Simulation summary

Task: estimate the PBE+D3(BJ) result for a sheet of Mo4SSeTe6.
Answer: DOS within ~0.2 eV of EF 0.326 states/eV per atom

Task: estimate the PBE+D3(BJ) result for 1T-tantalum diselenide [P-3m1] (ε_biax = -2.25% in the (0001) plane).
Answer: DOS within ~0.2 eV of EF 0.448 states/eV per atom, mean Fermi speed 6.390 10⁵ m/s, total energy per atom referenced to zero strain 12.03 meV per atom and ⟨σ∥⟩ (tension positive) -4.051 GPa

Task: estimate the PW91 result for hcp Re [P63/mmc].
Answer: DOS within ~0.2 eV of EF 0.820 states/eV per atom

Q: What does revPBE give for TiNbGe2Si2 [F222] (ε_[010] = -2%, uniaxial)?
A: The DOS within ~0.2 eV of EF is 0.263 states/eV per atom.

Task: estimate the optB88-vdW result for MnPtAl4 [I422] (on the lattice of MnCuAl4).
Answer: DOS within ~0.2 eV of EF 0.496 states/eV per atom and maximum local spin moment 1.572 μ_B

Task: estimate the RPBE+SOC result for Sn [Fm-3m] (+1.2% uniaxial strain along [111]).
Answer: DOS within ~0.2 eV of EF 0.533 states/eV per atom and mean Fermi speed 14.87 10⁵ m/s

Task: estimate the PBEsol result for AgAl [P-6m2].
Answer: DOS within ~0.2 eV of EF 0.241 states/eV per atom, mean Fermi speed 9.905 10⁵ m/s, direction-averaged Drude plasma frequency 6.899 eV, ωp (basal plane) 6.895 eV, Drude ħω_p (c-axis component) 6.907 eV and directionally averaged resistivity–mean free path product 12.07 10⁻¹⁶ Ω m²

Q: What does r2SCAN give for La3Pb [Pm-3m]?
A: The DOS within ~0.2 eV of EF is 1.326 states/eV per atom, the VRH shear modulus G is 21.08 GPa, the Young's modulus (Voigt–Reuss–Hill average) is 54.26 GPa, the second-order elastic constant C11 is 62.84 GPa, the second-order elastic constant C12 is 32.26 GPa and the second-order elastic constant C44 is 26.14 GPa.